1. free-standing (011) slab of monoclinic (P21/c) ZrO₂ with 8 cation layers, H₂O adsorbed on both faces, 3 per 38 Å² on each: PBEsol on r2SCAN+rVV10 geometries (remark: not checked against measurements; sensitive to the arrangement of H) magnitude of the difference between its faces' vacuum levels 0.00 eV
2. a free-standing (100) film of 6 cation layers cut from antipolar orthorhombic (Pbca) HfO2, indexed on a 10.0 × 5.2 × 5.0 Å cell, with 1 HCl taken up on each face per 26 Å² cell: r2SCAN on r2SCAN+rVV10 geometries (remark: not checked against measurements; sensitive to the arrangement of H) magnitude of the difference between its faces' vacuum levels 0.00 eV